| compound | space group | system | theory | result |
|---|---|---|---|---|
| In2Al2PAs3 | Cmm2, orthorhombic | ε_biax = +3% in the (001) plane | DFT-HSE06 | maximum distance from In to its first-shell neighbors 2.634 Å; strain along the (001) plane normal -3.171 % |
| Ba3In2Bi4 | C2/m | +0.5% uniaxial strain along [001] | DFT-r2SCAN | maximum distance from In to its first-shell neighbors 3.096 Å; mean lateral strain ε_lat -0.150 % |
| In5GaAl2N2P6 | Cm, monoclinic | -1% uniaxial deformation along [001] | DFT-r2SCAN | maximum distance from In to its first-shell neighbors 2.566 Å; mean lateral strain ε_lat 0.305 % |
| InAl2P3 | C2/m | at 1 GPa | DFT-r2SCAN | maximum distance from In to its first-shell neighbors 2.657 Å; volume change -1.300 % |
| Rb4Al5In | Imm2, orthorhombic | ε_biax = -1% in the (001) plane | DFT-r2SCAN | maximum distance from In to its first-shell neighbors 2.904 Å; strain along the (001) plane normal 0.173 % |
| In5GaNAs5 | Cm | at 2 GPa | DFT-r2SCAN | maximum distance from In to its first-shell neighbors 2.689 Å; volume change -2.864 % |
| In3Al3As4P2 | Cm, monoclinic | under an applied pressure of 2 GPa | DFT-r2SCAN | maximum distance from In to its first-shell neighbors 2.649 Å; volume change -2.663 % |
| In2HfSiO7 | Cm, monoclinic | +0.8% uniaxial deformation along [001] | DFT-HSE06 | maximum distance from In to its first-shell neighbors 2.502 Å; mean lateral strain ε_lat -0.262 % |
| YFeIn | C2/m, monoclinic | under an applied pressure of 4 GPa | DFT-PBEsol | maximum distance from In to its first-shell neighbors 2.679 Å; volume change -4.200 % |
| Fe3In4 | C2/m, monoclinic | under an applied pressure of 16 GPa | DFT-PBEsol | maximum distance from In to its first-shell neighbors 2.831 Å; volume change -13.94 % |
| wolframite indium tantalate | P2/c, monoclinic | ε_biax = +1% in the (010) plane | DFT-r2SCAN | maximum distance from In to its first-shell neighbors 2.230 Å; strain along the (010) plane normal -1.018 % |
| In2Ga2P3Sb | Cm, monoclinic | ε_biax = -3% in the (010) plane | DFT-PBEsol | maximum distance from In to its first-shell neighbors 2.679 Å; strain along the (010) plane normal 2.566 % |
| LaPdInGa2 | Imm2, orthorhombic | ε_biax = +1.5% in the (100) plane | DFT-r2SCAN | maximum distance from In to its first-shell neighbors 2.783 Å; strain along the (100) plane normal -1.221 % |
| In3GaAs2Sb2 | Amm2 | -2% biaxial strain in the (010) plane | DFT-r2SCAN | maximum distance from In to its first-shell neighbors 2.776 Å; strain along the (010) plane normal 1.394 % |
| InS | Pnnm | +3% uniaxial strain along [100] | DFT-HSE06 | maximum distance from In to its first-shell neighbors 2.806 Å; mean lateral strain ε_lat -0.421 % |
| V2InO6 | C2/m | +2.25% biaxial strain in the (001) plane | DFT-r2SCAN | maximum distance from In to its first-shell neighbors 2.245 Å; strain along the (001) plane normal -2.054 % |